According to DFT (r2SCAN), MoGaAl (P1) has an interband ε2 (0.5 eV) of 52, an interband ε2 (0.75 eV) of 36, an interband ε2 (1 eV) of 25, an interband ε2 (1.25 eV) of 24, an interband ε2 (1.5 eV) of 21 and an interband ε2 (2 eV) of 23.